Simulation summary

r²SCAN run on Tl2HgSe2 (P21/c), neutral vacancy on the selenium sublattice (V_{Se}), 30-atom cell, μi = μi(pure element) finished: E_form = 1.08 eV
r²SCAN run on Ti2B3 (Cmcm), neutral native boron interstitial (B_{i}), B-rich limit, 50-atom supercell finished: E_form = 2.75 eV
TM run on Au2AgSn (P4/mmm), neutral vacancy on the gold sublattice (V_{Au}), 32-atom cell, μi = μi(pure element) (remark: doubtful: it includes the strain energy of another functional's geometry) finished: E_form = 0.98 eV
GGA-PBEsol run on Na3AuIn2 (Fd-3m), neutral indium on the gold site (In_{Au}), 24-atom cell, μi = μi(pure element) finished: E_form = 0.79 eV
r²SCAN run on Cs2Rb2OBr2 (I4/mmm), neutral vacancy on the bromine sublattice (V_{Br}), 35-atom cell, μi = μi(pure element) finished: E_form = 4.41 eV
optPBE-vdW run on BaCoGa4 (Pmma), neutral gallium on the cobalt site (Ga_{Co}), 24-atom cell, μi = μi(pure element) (remark: doubtful: it includes the strain energy of another functional's geometry) finished: E_form = 0.79 eV
GGA-PBEsol run on Hf2ZrTiN2 (Amm2), neutral vacancy on the hafnium sublattice (V_{Hf}), 24-atom cell, μi = μi(pure element) finished: E_form = 4.04 eV
HSE run on Sc2GeSe4 (R3m), neutral germanium on the selenium site (Ge_{Se}) (site 2 of 4), 28-atom cell, μi = μi(pure element) (remark: doubtful: it includes the strain energy of another functional's geometry) finished: E_form = 4.84 eV
r²SCAN run on Au4InSb (P2/c), neutral indium on the antimony site (In_{Sb}), 24-atom cell, μi = μi(pure element) finished: E_form = -0.71 eV
r²SCAN run on Sc4GeO8 (C2/m), neutral vacancy on the scandium sublattice (V_{Sc}) (4-fold site), 26-atom cell, μi = μi(pure element) (remark: doubtful) finished: E_form = 13.09 eV
SevenNet-0 (machine-learned potential) run on Cd3S2Se (Immm), neutral O interstitial, 30-atom cell, from the pure elements finished: E_form = -0.64 eV
r²SCAN+D3(BJ) run on Cd3Zn5S5Se3 (P1), neutral sulfur on the selenium site (S_{Se}) (next to 3 Cd and 1 Zn), 32-atom cell, μi = μi(pure element) (remark: doubtful: it includes the strain energy of another functional's geometry) finished: E_form = -0.34 eV
r²SCAN run on Hf3ZrRh2 (P4/mmm), neutral zirconium on the hafnium site (Zr_{Hf}) (13-fold site), 24-atom cell, μi = μi(pure element) finished: E_form = 0.03 eV
HSE run on Hf3ZrO8 (C2/m), neutral Hf vacancy (site 2 of 2), 36-atom cell, from the pure elements finished: E_form = 18.54 eV
DFT-LDA run on CdSnWO6 (P42nm), neutral vacancy on the oxygen sublattice (V_{O}) (4-fold site), 36-atom cell, μi = μi(pure element) (remark: doubtful: it includes the strain energy of another functional's geometry) finished: E_form = 4.09 eV
r²SCAN+SOC run on MgCd4HgS6 (Cm), neutral mercury on the cadmium site (Hg_{Cd}) (site 1 of 4), 36-atom cell, μi = μi(pure element) (remark: doubtful: it includes the strain energy of another functional's geometry) finished: E_form = 1.17 eV
MS-B86bl run on H3OBr, neutral vacancy on the hydrogen sublattice (V_{H}) in a sheet, 35-atom cell, μi = μi(pure element) (remark: doubtful: it includes the strain energy of another functional's geometry) finished: E_form = 1.93 eV
r²SCAN run on NiZnAs (P4/nmm), neutral native nickel interstitial (Ni_{i}), 24-atom cell, μi = μi(pure element) finished: E_form = 0.53 eV
r²SCAN run on Mg3Ir2PtIn3 (P-62m), neutral vacancy on the magnesium sublattice (V_{Mg}), 27-atom cell, μi = μi(pure element) finished: E_form = 1.58 eV
HSE run on In2PSb (Pm), neutral P vacancy (site 2 of 3), 24-atom cell, from the pure elements (remark: doubtful: it includes the strain energy of another functional's geometry) finished: E_form = 2.65 eV
GGA-PBEsol run on Ta2O5 (Cmcm), neutral H interstitial, 42-atom cell, O-rich finished: E_form = 0.08 eV
r²SCAN run on La2Rh4AlGe3 (P-4m2), neutral aluminum on the lanthanum site (Al_{La}), 40-atom cell, μi = μi(pure element) finished: E_form = 3.07 eV
r²SCAN run on ScPt3Al2 (P63/mmc), neutral platinum on the scandium site (Pt_{Sc}), 48-atom cell, μi = μi(pure element) (remark: doubtful) finished: E_form = 3.39 eV
GGA-PBEsol run on Ba2CuGe3 (Fmmm), neutral vacancy on the germanium sublattice (V_{Ge}) (site 2 of 2), 24-atom cell, μi = μi(pure element) finished: E_form = 1.94 eV
DFT-LDA run on Sn6GeO8 (P63mc), neutral O vacancy (site 3 of 4), 30-atom cell, from the pure elements (remark: doubtful: it includes the strain energy of another functional's geometry) finished: E_form = 4.12 eV
OFR2 run on Y2ZrInO (P4/mmm), neutral vacancy on the zirconium sublattice (V_{Zr}), 30-atom cell, μi = μi(pure element) (remark: doubtful: it includes the strain energy of another functional's geometry) finished: E_form = 0.45 eV
r²SCAN+rVV10 run on MnGa2S2Se2 (P1), neutral native sulfur interstitial (S_{i}), 35-atom cell, μi = μi(pure element) (remark: doubtful: it includes the strain energy of another functional's geometry) finished: E_form = 1.25 eV
HSE run on Al8As7Sb (Cm), neutral interstitial oxygen atom (O_{i}), 48-atom cell, μi = μi(pure element) (remark: doubtful: it includes the strain energy of another functional's geometry) finished: E_form = -1.46 eV
HSE run on Ti3Co2Pd2As4 (Pm), neutral vacancy on the arsenic sublattice (V_{As}) (next to 3 Co, 1 Pd and 4 Ti), 33-atom cell, μi = μi(pure element) (remark: doubtful: it includes the strain energy of another functional's geometry) finished: E_form = 0.89 eV
optB88-vdW run on Si3C2Ge (C222), neutral C vacancy (site 2 of 3), 24-atom cell, from the pure elements (remark: doubtful: it includes the strain energy of another functional's geometry) finished: E_form = 0.50 eV
rev-vdW-DF2 run on Sn3TeSe3 (P21/m), neutral selenium on the tin site (Se_{Sn}) (next to 4 Se and 2 Te), 28-atom cell, μi = μi(pure element) (remark: doubtful: it includes the strain energy of another functional's geometry) finished: E_form = 1.09 eV
PET-MAD-S 1.6 (machine-learned potential) run on Ba2MgZn3Ga4 (P-4m2), neutral Ba interstitial, 30-atom cell, from the pure elements finished: E_form = 3.06 eV